{"formula": "ZnTlAlS3Te", "sg": "P1, triclinic", "xc": "r2SCAN+rVV10", "hole effective mass (harmonic mean over directions) [m_e]": 0.314}
{"formula": "LaScS2", "sg": "P4/mmm", "xc": "HSE06", "calculated band gap [eV]": 0.00}
{"formula": "Ta-Pd compound TaPd2", "sg": "Immm, orthorhombic", "case": "ε_[001] = -2.25%, uniaxial", "xc": "r²SCAN", "lowest Γ-point phonon frequency excluding acoustic modes (imaginary reported as negative) [1/cm]": 115.9}
{"formula": "PbB2SnO6", "sg": "R-3, rhombohedral", "case": "ε_[0001] = +2%, uniaxial", "xc": "r²SCAN", "volume [Å³ per atom]": 12.2}
{"formula": "TaNbW2Mo8", "sg": "P-1", "case": "-1.2% biaxial strain in the (100) plane", "xc": "HSE06", "calculated band gap [eV]": 0.00}
{"formula": "lutetium aluminum oxide (LuAlO3)", "sg": "P21/m, monoclinic", "xc": "r²SCAN", "volume [Å³ per atom]": 12.9}
{"formula": "wurtzite ZnO", "sg": "P63mc", "xc": "HSE06", "calculated band gap [eV]": 2.51, "observed": "band gap = 3.4 eV (0 K)"}
{"formula": "Sc-Hf-Ag compound Sc2HfAg", "sg": "P4/mmm, tetragonal", "xc": "r²SCAN", "theoretical density [g/cc]": 7.256, "avg. NN distance r_NN [angstrom]": 3.039, "cell parameter a [angstrom]": 3.216, "unit cell dimension c [angstrom]": 8.326, "Ag-site bond length averaged over the 12 nearest neighbours [angstrom]": 3.068}
{"formula": "lanthanum rhodium germanide (LaRhGe)", "sg": "P4/nmm, tetragonal", "xc": "r2SCAN+rVV10", "electronic density of states near the Fermi level (within about 0.2 eV) [states/eV per atom]": 0.811}
{"formula": "calcium lanthanum niobium oxide (Ca2LaNbO6)", "sg": "R3, rhombohedral", "case": "+1% (0001) biaxial strain", "xc": "r²SCAN", "low-frequency dielectric constant": 22.1, "observed": "unstrained Ca2LaNbO6 (P21/c): static permittivity = 20.6 (ceramic, at 9.4 GHz)"}
{"formula": "aluminum gallium antimonide (Al2GaSb3)", "sg": "R3, rhombohedral", "xc": "r²SCAN", "remark": "without LO-TO splitting", "top zone-centre optical mode [1/cm]": 320}
{"formula": "Li3BiTe4", "sg": "Cmmm", "xc": "PET-OMAD-S (machine-learned potential)", "volume [Å³ per atom]": 25.3}